Within HSE06, PbTiBa₂O₆ (Fm3̄m, No. 225) is found to have a calculated smallest valence-to-conduction band gap at the same k-point of 2.997 eV. Within HSE06, SrAl2Te4 (I422) (on the lattice of CaAl2Te4) is found to have a calculated smallest valence-to-conduction band gap at the same k-point of 2.304 eV. Zn₃S₂Se (I4̄m2, No. 119) (-1.5% biaxial strain parallel to (100), zero out-of-plane strain) was studied in BLYP+D3(BJ), where its calculated smallest valence-to-conduction band gap at the same k-point equals 2.001 eV. Within r2SCAN0+SOC, Pb4CdSTe4 (R-3m) (+3% uniaxial strain along [1-100], other dimensions held) is found to have a calculated smallest valence-to-conduction band gap at the same k-point of 1.143 eV, an E_strained − E_unstrained of 2.485 meV/atom and a stress along the uniaxial loading direction (positive for tension) of 0.858 GPa.